Calculated properties

Task: estimate the HSE06 result for VCr2GaO6 in #146 (remark: not the ground state).
Answer: net magnetization 0.80 μ_B/atom

Task: estimate the PBEsol result for Fe3CoSi4 in R3 (+1.2% biaxial strain in the (0001) plane).
Answer: net magnetization 0.27 μ_B/atom